Computed values

ωB97X-D3(BJ) predicts that the transition state of the gas-phase protolysis W(NH2)3Br2 + NH3 → W(NH2)4Br + HBr (doublet path) has a length of the developing hydrogen–bromine bond of 1.54 Å and a Mayer bond order of the developing hydrogen–bromine bond of 0.76.